DFT results

## CuAu-ordered GaAs$_{0.5}$P$_{0.5}$, biaxial ε$_{∥}$ = -3%, (001) plane
r2SCAN+D3(BJ) results
orientationally averaged effective hole mass (harmonic average): 0.186 m0
total energy per atom referenced to zero strain: 17.95 meV/atom
mean in-plane stress σ$_{∥}$ (positive = tensile): -4.642 GPa

## ordered ScSbSe$_{0.5}$STe$_{1.5}$, 2D sheet
HSEsol results
theoretical minimum direct band gap: 1.802 eV

## HfBaP$_{2}$ (space group R-3m, no. 166), pressure: 1.5 GPa
DFT-PBEsol results
theoretical energy gap: 0.0 eV

## LaScB2O6 (space group R-3), +1.5% uniaxial strain along [11-20], other dimensions held
DFT-PBEsol results
total energy per atom referenced to zero strain: 1.906 meV/atom
longitudinal stress in uniaxial tension (+) or compression (−): 3.938 GPa